Simulation summary

Q: What does r2SCAN+rVV10 give for the reaction P-O + HBr → P-Br + H-O of one molecule with one P-O bond in BPSG with an atomic ratio B:P:Si = 3:2:14 (modeled as Si28B6P4O75) (reacted state of one typical bond of 1.56 Å, first shell of 4 O around the attacked P and 1 P + 1 Si around the departing O, whose bond angle is 143°) (remark: the glass is a bond-switching model; other bonds change too)?
A: The distance of the departing oxygen atom from the attacked phosphorus atom is 2.92 Å, the P–Br distance (attacked atom to the molecule's Br) is 2.18 Å, the d(Br_molecule–H_transferred) is 2.24 Å and the distance between the leaving-group oxygen and the transferring hydrogen is 0.97 Å.